Calculated properties

formula	system	method	result
monoclinic-phase HfO2 (-111), bare prior to replacing O with 2 Br (0.8 per square nanometre)	recoil ejection of HfBr from the surface, kick along the outward normal to the group HfBr as a whole with ligands that it shared with its neighbours, which has 6 Hf-O and 1 Br-Hf bonds to the surface and whose Hf lies 2.67 Å below the highest atom, 1.31 nm² cell at 0 K, one trajectory after a recoil of 20.61 eV, the departing fragment being the kicked atoms with any ligands that hung on them, less any that have broken away	r²SCAN molecular dynamics	kinetic energy associated with the fragment's normal velocity at 14.54 fs 18.35 eV; kinetic energy associated with the fragment's normal velocity at 29.54 fs 15.15 eV; kinetic energy associated with the fragment's normal velocity at 43.29 fs 12.73 eV; kinetic energy associated with the fragment's normal velocity at 60.76 fs 10.59 eV; kinetic energy associated with the fragment's normal velocity at 78.48 fs 9.13 eV; kinetic energy associated with the fragment's normal velocity at 99.48 fs 7.79 eV
alpha-cristobalite SiO2 (101) (chlorine coverage: 4.9 atoms/nm²)	recoil ejection of Si from the surface, kick along the outward normal to the Si atom, which has 4 Si-O bonds to the surface and lies 3.37 Å below the highest atom, 1.63 nm² cell at 0 K, one trajectory after a recoil of 28.59 eV, the departing fragment being the kicked atoms with any ligands that hung on them, less any that have broken away	r²SCAN molecular dynamics	kinetic energy associated with the fragment's normal velocity at 40.45 fs 4.04 eV; kinetic energy associated with the fragment's normal velocity at 49.3 fs 3.38 eV; kinetic energy associated with the fragment's normal velocity at 61.23 fs 2.37 eV; kinetic energy associated with the fragment's normal velocity at 76.14 fs 1.13 eV; kinetic energy associated with the fragment's normal velocity at 101 fs 0.22 eV; kinetic energy associated with the fragment's normal velocity at 132.15 fs 0.89 eV
(111)-oriented aluminum with 4.8 × 10¹⁴ chlorine atoms/cm² added to its bare surface	recoil ejection of AlCl from the surface, kick along the outward normal to the group fragment of 1 Al and 1 Cl as a whole with ligands that it shared with its neighbours, which has 9 Al-Al and 1 Cl-Al bonds to the surface and whose Al lies 5.60 Å below the highest atom, 0.83 nm² cell at 0 K, one trajectory after a recoil of 5.005 eV, the departing fragment being the kicked atoms with any ligands that hung on them, less any that have broken away	r²SCAN molecular dynamics	kinetic energy associated with the fragment's normal velocity at 14.52 fs 4.43 eV; kinetic energy associated with the fragment's normal velocity at 29.34 fs 3.30 eV; kinetic energy associated with the fragment's normal velocity at 45.73 fs 1.96 eV; kinetic energy associated with the fragment's normal velocity at 70.41 fs 0.85 eV; kinetic energy associated with the fragment's normal velocity at 107.65 fs 0.36 eV; kinetic energy associated with the fragment's normal velocity at 205.04 fs 0.13 eV